Computed values

GeSi5N8 (Pm), neutral Si vacancy (site 2 of 5), 28-atom cell, from the pure elements; PBE+D3(BJ) (remark: doubtful: it includes the strain energy of another functional's geometry); defect formation energy: 11.15 eV
monoclinic W3NbSe2Te6 (#6), atomically thin sheet, 1 monolayer; PBE+D3(BJ); formation energy from the elements: -0.18 eV per atom
tetragonal IrCoAl4 (#123); DFT (PBE); DOS within ~0.4 eV of EF: 0.383 states/eV per atom
(11-20)-oriented trigonal ordered Mg0.5Cd0.5Te surface (#156), film thickness 4.5 Å; DFT (LDA); ionisation energy: 5.97 eV
MgHf (R-3m); AM05; DOS within ~0.4 eV of EF: 0.778 states/eV per atom
(010)-oriented orthorhombic ordered W0.5Mo0.5 surface (#65), film thickness 4.5 Å; DFT (PBE); surface energy per unit area: 2.90 J/m^2
rhombohedral Ni2AuAlSb2 (#160); DFT (PBEsol); lattice parameter a: 4.160 angstrom; c-axis lattice parameter: 21.04 angstrom
wurtzite SiGe (P63mc), (10-10) surface, 13.5 Å film, hydrogen-capped; HSE06@PBE (remark: doubtful: differences from other cells or methods may come from unequal k-meshes, smearings or other settings); calculated energy band gap: 1.34 eV; vs observed: Si0.5Ge0.5 (alloy, amorphous): optical gap 1.45 eV (film, hydrogenated a-Si,Ge:H, about 50 at.% Ge, glow discharge, Tauc plot)
(100)-oriented orthorhombic W5Mo2 surface (#69), film thickness 6.3 Å; DFT (r2SCAN); mean nearest-neighbour distance: 2.538 angstrom; extent of the slab's atomic coordinates along the surface normal: 4.559 angstrom; shortest interatomic distance d_min: 2.496 angstrom
wurtzite ZnSe (P63mc), As substituting for Se, 5.56% As; DFT (PBEsol); lattice parameter a: 3.973 angstrom; c-axis lattice parameter: 6.536 angstrom; doped-site bond distance d_avg, averaged over the 4 nearest neighbours: 2.379 angstrom; lattice volume change on a per-atom basis: -0.141 %
cubic YB6 (#221), neutral interstitial yttrium (Y_i), supercell size: 28 atoms; revTPSS; DOS within ~0.4 eV of EF: 0.166 states/eV per atom
ScInN2 (P4/mmm); DFT (PBE); calculated maximum gap around the Fermi energy: 0.619 eV; calculated HOMO-LUMO gap: 0.619 eV
orthorhombic ordered GeSe0.5S0.5 (#26); DFT (LDA) (remark: doubtful: it includes the strain energy of another functional's geometry); excess enthalpy over a mechanical mixture of Pnma GeSe and Pnma GeS: 6.289 meV per atom
rock-salt RbCl (Fm-3m); DFT (PBEsol); formation energy from the elements: -1.98 eV per atom; vs observed: formation enthalpy -435.4 kJ/mol (298 K)
BiSbI2Br4, atomically thin sheet; DFT (PBEsol); formation energy from the elements: -0.76 eV per atom
Be10HfZr (P6/mmm); DFT (PBEsol); DOS within ~0.4 eV of EF: 0.240 states/eV per atom
Ga3AlO6 (Cm); DFT (PBE); average electron effective mass: 0.28 mₑ
Si7C6Ge (Imm2), In substituting for Si (site 3 of 4), 14.3% In; GFN1-xTB (tight binding); DOS within ~0.4 eV of EF: 0.148 states/eV per atom
SiGe3O8 (C2); PBEsol+D3(BJ); calculated maximum gap around the Fermi energy: 3.734 eV; calculated HOMO-LUMO gap: 3.734 eV
BN (Cmc21), neutral B vacancy, under +1% of biaxial strain in the (11-20) plane, 32-atom cell, N-rich; PET-OMat-S (machine-learned potential); defect formation energy: 5.61 eV
trigonal HfPt2S6 (#162), atomically thin sheet, 1 monolayer; rVV10; ionisation energy: 6.28 eV
(11-20)-oriented trigonal ordered AlAs0.5P0.5 surface (#156), film thickness 11.9 Å; HSE06@PBE; ionisation energy: 5.90 eV
(001)-oriented tetragonal LiInO2 surface (#141), film thickness 4.6 Å; DFT (PBEsol); ionisation energy: 5.36 eV
orthorhombic ordered In0.75Ga0.25P0.25As0.75 (#25), neutral phosphorus-on-indium antisite defect (P_In) (next to 4 As), supercell size: 32 atoms; DFT (PBEsol); average displacement of first-nearest-neighbor atoms away from the defect site: -0.117 angstrom; maximum change in position of a host atom: 0.191 angstrom